We ran SevenNet-0 (machine-learned potential) on SrPbZr2O6 (Pmm2) (under an applied pressure of 2.5 GPa) and found that its V/N is 14.8 Å3/atom.